G0W0@ωB97X-D3(BJ)//ωB97X-D3(BJ) run on gaseous GeMe3(NSi2H6), name: (disilylamino)trimethylgermane (remark: not checked against measurements) finished: binding energy of occupied level 15 (counted from the highest, with levels of like energy grouped) = 22.2 eV, binding energy of occupied level 16 (counted from the highest, with levels of like energy grouped) = 23.0 eV, binding energy of occupied level 17 (counted from the highest, with levels of like energy grouped) = 25.5 eV